Within DFT-LDA, orthorhombic Cu₂GeS₃ (space group #36) (remark: doubtful: it includes the strain energy of another functional's geometry) is found to have a formation enthalpy of -0.42 eV atom⁻¹. When Cu2GeS3 (Cc) is measured, the formation enthalpy is -226 kJ/mol (298 K, EMF).
Within DFT (PBEsol), monoclinic InGaAl₂N₃Sb (space group #6) (in the InGaAl₂N₃As lattice) is found to have a ⟨dNN⟩ of 2.037 Å and a mean distance between the antimony site and the 4 closest atoms of 2.555 Å.